First-principles data

Within LAK on r2SCAN geometries, an O atom (bonded to 2 Ga and 2 Zn; 2.81 Å from the defect) at an O vacancy holding one H (charge +1; as H on metal; the missing O was bonded to 2 Ga and 1 Zn; nearest metals Ga at 1.9 Å, Ga at 1.9 Å, Zn at 2.3 Å, Zn at 3.6 Å and Zn at 3.7 Å) in amorphous indium gallium zinc oxide with an atomic ratio of In:Ga:Zn = 1:4:1 (remark: such values missed their lab check; a learned potential made the glass) is found to have a ¹⁷O quadrupole coupling constant (C_Q) of 2.74 MHz.

Within LAK on r2SCAN geometries, an O atom (bonded to 2 Ga and 2 Zn; 3.30 Å from the defect) at an O vacancy (charge 0; the missing O was bonded to 1 In, 1 Ga and 1 Zn; nearest metals Ga at 1.7 Å, Zn at 1.7 Å, In at 2.2 Å, In at 3.0 Å and Zn at 3.3 Å) in amorphous indium gallium zinc oxide with an atomic ratio of In:Ga:Zn = 2:1:3 (remark: such values missed their lab check; a learned potential made the glass) is found to have a ¹⁷O quadrupole coupling constant (C_Q) of -2.77 MHz.

Within r2SCAN, an O atom (bonded to 1 Ga and 2 Zn; 1.83 Å from the defect) at interstitial H (charge +1; as a hydroxyl; nearest metals Zn at 2.4 Å, Ga at 2.5 Å, Zn at 2.6 Å, Ga at 2.6 Å and Zn at 2.8 Å) in amorphous Ga-Zn oxide (Ga:Zn = 1:5) (remark: such values missed their lab check; a learned potential made the glass) is found to have a ¹⁷O quadrupole coupling constant (C_Q) of 3.57 MHz and an EFG tensor asymmetry of 0.68.

Within r2SCAN, an O atom (bonded to 4 Zn; 2.73 Å from the defect) at an O vacancy with one H 3.0 Å away (charge -1; as H on metal; the missing O was bonded to 1 In and 3 Zn; the metals nearest to the vacant site are Zn at 1.4 Å, Zn at 1.5 Å, In at 2.1 Å, Zn at 2.5 Å and Zn at 3.2 Å) in amorphous indium zinc oxide with an atomic In:Zn ratio of 1:3 (remark: such values missed their lab check; a learned potential made the glass; it may ionize in a larger cell; metals trap two of the electrons, and in HSE06 such forms are almost never as stable as charge +1) is found to have a ¹⁷O quadrupole coupling constant (C_Q) of 3.05 MHz and an EFG tensor asymmetry of 0.29.

An O atom (bonded to 3 In; 2.75 Å from the defect) at an O vacancy holding two H (charge 0; as two H on metals; the missing O was bonded to 2 In and 1 Ga; nearest metals Ga at 1.9 Å, In at 2.0 Å, In at 2.1 Å, In at 3.4 Å and In at 3.8 Å) in amorphous indium gallium oxide with an atomic In:Ga ratio of 2:1 was studied in r2SCAN (remark: such values missed their lab check; a learned potential made the glass; the structure isn't a minimum in HSE06; includes a lasting rearrangement of the glass), where its ¹⁷O quadrupole coupling constant (C_Q) equals 3.75 MHz and its EFG tensor asymmetry equals 0.83.

An O atom (bonded to 3 In and 1 Zn; 3.34 Å from the defect) at an O vacancy (charge +2; the missing O was bonded to 4 In; nearest metals In at 1.8 Å, In at 2.4 Å, In at 2.9 Å, In at 3.0 Å and Zn at 3.2 Å) in amorphous indium zinc oxide with an atomic In:Zn ratio of 5:1 was studied in LAK on r2SCAN geometries (remark: such values missed their lab check; a learned potential made the glass), where its ¹⁷O quadrupole coupling constant (C_Q) equals 2.77 MHz.

An O atom (bonded to 3 In and 1 Zn; 3.52 Å from the defect) at an O vacancy (charge +2; the missing O was bonded to 4 In; nearest metals In at 2.3 Å, In at 2.4 Å, In at 2.5 Å, In at 2.8 Å and Zn at 3.4 Å) in amorphous indium zinc oxide with an atomic In:Zn ratio of 2:1 was studied in HSE06 on r2SCAN geometries (remark: such values missed their lab check; a learned potential made the glass; the sign means little, as η is near 1), where its ¹⁷O quadrupole coupling constant (C_Q) equals -1.85 MHz.

Within r2SCAN with semicore states, an O atom (bonded to 4 In at 2.14 to 2.50 Å) in amorphous indium gallium zinc oxide with an atomic ratio of In:Ga:Zn = 10:1:1 (defect-free, melt-quenched sample 5) (remark: such values missed their lab check; a learned potential made the glass) is found to have a ¹⁷O quadrupole coupling constant (C_Q) of 4.10 MHz.